| compound | space group | system | theory | remark | result |
|---|---|---|---|---|---|
| low-density amorphous form of SiO2 | - | one N2 molecule, at one cell's bottleneck, in a ring of 9 Si and 9 O atoms, centred 2.59 Å from the nearest atom of the undisturbed glass, closest contact N to O 2.79 Å | r²SCAN+rVV10 | the glass is a bond-switching model; one of the path's saddles is unconfirmed, so the barrier may be too low | jump length across the barrier 4.2 Å; largest net atomic displacement in the glass network on barrier crossing 0.0 Å; Em of that single hop from its higher-energy site (coarser settings) 0.20 eV; ΔE‡ for that one hop from the deeper to the shallower site (coarser settings) 0.22 eV |
| vapor-phase conversion of NbF5 to Nb(CH3CH(CH3)O)F4 by protonolysis with CH3CH(CH3)OH (byproduct HF) | - | - | ωB97X-D3(BJ) | - | distance between the newly bonded Nb and O atoms in the first product 1.81 Å; BO_Mayer(Nb–O) of the new bond in product 1 1.12; q_Nb (Hirshfeld, product 1) 1.08 e; H-F distance (new bond, second product) 0.93 Å; Mayer bond order (MBO) of the newly formed H–F bond in the second product 0.97 |
| surface reaction SiH(CH3)3_ads → Si(CH3)3_ads + H_ads on single-crystal Mo(110) | - | - | r²SCAN+rVV10//rev-vdW-DF2 | the same calculation in rev-vdW-DF2 missed its lab check; the path may rise further; it probably has a faster way to split; only an estimate, as no saddle converged | ETS − EIS, with the adsorbed reactant as initial state 0.15 eV; transition-state level on the energy profile, with the gas-phase reactant as zero -0.40 eV |
| NiAl | Pm-3m | free-standing 0.74 nm thick (111) film, 9 atomic layers, both faces Al-terminated, with 7.1 F atoms/nm² adsorbed in an ordered layer on the top face, 300 K, current along [10-1] | RPBE on rescaled r²SCAN geometries | not checked against measurements | ballistic-limit G/W 8.78 G₀/nm; ballistic conductance per unit area 0.899 ×10¹⁵ S/m²; ballistic conductance per unit area relative to bulk 0.901; relative conductivity σ/σ_bulk (constant-τ approximation, same τ for both) 0.808; ballistic conductance relative to the clean film along the same crystal direction 0.883 |